a-SiO2 (4.1 OH/nm²), MoO2Cl2 adsorbed on a full inhibitor layer of octylphosphonic acid (bound by OctPO3H2 + OH* → PC8H18O3* + H2O; 4.1 per nm²), 10 Pa gas pressure, 1.45 nm² cell / transition-state theory on ωB97M-V//r2SCAN+rVV10 (remark: not checked against measurements; one patch of a glass that a learned potential made; the slab has a lower form; with estimated vibrations) / lg θeq for molecular adsorption at 400 °C, with no reactions considered -9.2
clean C54-TiSi2(001), reaction C4H9S* → C4H9* + S* at a full inhibitor layer of butanethiol (bound by BuSH → C4H9S* + H*; 5.1 per nm²), surface cell area 1.57 nm² / optB88-vdW//r2SCAN+rVV10 (remark: r2SCAN+rVV10 missed its lab check on layers' densities and losses; the slab has a lower form) / barrier height 0.97 eV
W(110) (clean surface), Mo(CO)6 adsorbed on a full inhibitor layer of trimethoxy(phenyl)silane (bound by SiPh(OMe)3 → SiC9H13O3* + ½ H2; 1.3 per nm²), less one molecule per cell,, 10 Pa gas pressure, 1.48 nm² cell / transition-state theory on rev-vdW-DF2//r2SCAN+rVV10 (remark: not checked against measurements; the adsorbed molecule has taken so much charge that it has all but reacted; with estimated vibrations) / lg θeq for molecular adsorption at 250 °C, with no reactions considered 0.0
monoclinic HfO2(001) (aminated, bridging NH2: 3.8 nm⁻², bridging OH: 3.8 nm⁻²), reaction O-H* + HfCl4 → O-HfCl3* + HCl, surface cell area 1.06 nm² / ωB97M-V//r2SCAN+rVV10 (remark: not checked against measurements; the slab has a lower form) / ΔE_rxn (separated reactants → adsorbed products) -2.41 eV / overall reaction energy, separated reactants to separated products -1.91 eV / E_des of the gaseous product 0.50 eV
2×1 reconstruction of Si(100) with one NH2 and one H coadsorbed on each dimer and NH2 at the same end of every dimer in a row, reaction Si-H* + HfCl4 → Si-HfCl3* + HCl, surface cell area 1.18 nm² / rev-vdW-DF2//r2SCAN+rVV10 (remark: r2SCAN+rVV10 missed its lab check on barriers) / barrier height measured from the adsorbed state 2.10 eV / ΔETS (vs. separated reactants) 0.50 eV
amorphous Si3N4, surface groups: 4.3 NH2/nm² + 4.3 NH/nm², reaction N-H* + HfCl4 → N-HfCl3* + HCl at a full inhibitor layer of pinacolborane (bound by HBpin + H* → BC6H12O2* + H2; 1.7 per nm²), less one molecule per cell,, surface cell area 1.16 nm² / r2SCAN+rVV10 (remark: one patch of a glass that a learned potential made; the slab has a lower form) / qB(reacting H, TS) from Bader charge analysis 0.42 e / qB(reacting Hf, TS) from Bader charge analysis 2.52 e / qB(reacting Cl, TS) from Bader charge analysis -0.57 e
Ru(0001) (clean surface), reaction [C2H3O2]* + Ru(acac)2(CO)2 → [C2H3O2]Ru(acac)2(CO)* + CO (Ru(acac)2(CO)2 = bis(acetylacetonato)dicarbonylruthenium) at a full inhibitor layer of acetic acid (bound by AcOH → C2H3O2* + ½ H2; 7.6 per nm²), 10 Pa gas pressure, 1.57 nm² cell / transition-state theory on rev-vdW-DF2//r2SCAN+rVV10 (remark: not checked against measurements; a higher saddle may lie on the way; from a constrained structure, not a true saddle; with estimated vibrations) / log10 of the net rate per site in s⁻¹ at 150 °C, for this reaction in the absence of competing ones -31.6 / log10 of the net rate per site in s⁻¹ at 250 °C, for this reaction in the absence of competing ones -26.3 / log10 of the net rate per site in s⁻¹ at 350 °C, for this reaction in the absence of competing ones -22.6
Cu(111) (clean surface), reaction Ru(EtCp)2 → C14H17Ru* + H* (by C-H scission; Ru(EtCp)2 = bis(ethylcyclopentadienyl)ruthenium) at a full inhibitor layer of octylphosphonic acid (bound by OctPO3H2 → PC8H18O3* + ½ H2; 5.4 per nm²), less one molecule per cell,, 10 Pa gas pressure, 1.48 nm² cell / transition-state theory on optB88-vdW//r2SCAN+rVV10 (remark: not checked against measurements; from a constrained structure, not a true saddle; the final products' energy is unknown; the inhibitors move aside, over an unknown barrier; the reference layer relaxed to a lower form; with estimated vibrations) / log10 of the net rate per site in s⁻¹ at 150 °C, for this reaction in the absence of competing ones -36.0 / log10 of the net rate per site in s⁻¹ at 250 °C, for this reaction in the absence of competing ones -29.2 / log10 of the net rate per site in s⁻¹ at 350 °C, for this reaction in the absence of competing ones -24.6
amorphous WO3 with 4.1 OH per nm² (a model of tungsten's native oxide), carrying the product of O-H* + Ru(tmm)(CO)3 → O-Ru(CO)3(tmm·H)*, reaction Ru(CO)3(tmm·H)* + H2 → RuH(CO)3(tmm·H)* + H* (with that H on an atom that held the fragment), surface cell area 1.46 nm² / optB88-vdW//r2SCAN+rVV10 (remark: not checked against measurements; one patch of a glass that a learned potential made) / barrier height measured from the adsorbed state 1.19 eV / ΔETS (vs. separated reactants) 1.09 eV
clean a-Al2O3 surface, reaction [C6H5N]H* + Ru(EtCp)2 → [C6H5N]Ru(EtCp)* + EtCpH (Ru(EtCp)2 = bis(ethylcyclopentadienyl)ruthenium) at a full inhibitor layer of aniline (bound by aniline → C6H6N* + H*; 2.7 per nm²), 10 Pa gas pressure, 1.11 nm² cell / transition-state theory on optB88-vdW//r2SCAN+rVV10 (remark: not checked against measurements; an unconfirmed saddle; one patch of a glass that a learned potential made; the separated products may be too high; with estimated vibrations) / log10 of the net rate per site in s⁻¹ at 150 °C, for this reaction in the absence of competing ones -30.4 / log10 of the net rate per site in s⁻¹ at 250 °C, for this reaction in the absence of competing ones -22.1 / log10 of the net rate per site in s⁻¹ at 350 °C, for this reaction in the absence of competing ones -18.0
bare TiN(100), reaction InMe3 → InMe2* + Me* (InMe3 = trimethylindium) at a full inhibitor layer of aniline (bound by aniline → C6H6N* + ½ H2; 4.5 per nm²), less one molecule per cell,, 1.78 nm² cell, gas at 10 Pa / transition-state theory on rev-vdW-DF2//r2SCAN+rVV10 (remark: not checked against measurements; its electronic state is in doubt; the product can fall back, so it assumes a further step that takes 1 s; with estimated vibrations) / log10 of the net rate per site in s⁻¹ at 150 °C, for this reaction in the absence of competing ones -15.0 / log10 of the net rate per site in s⁻¹ at 250 °C, for this reaction in the absence of competing ones -14.9 / log10 of the net rate per site in s⁻¹ at 350 °C, for this reaction in the absence of competing ones -14.8
(110)-oriented Mo with a (2×1) superstructure of O in threefold hollows (one O per two surface Mo atoms), reaction Ru(tmm)(CO)3 → Ru(tmm)(CO)2* + CO* (Ru(tmm)(CO)3 = tricarbonyl(trimethylenemethane)ruthenium), surface cell area 1.12 nm² / RPBE//r2SCAN+rVV10 (remark: r2SCAN+rVV10 missed its lab check on barriers) / ΔETS (vs. separated reactants) 1.65 eV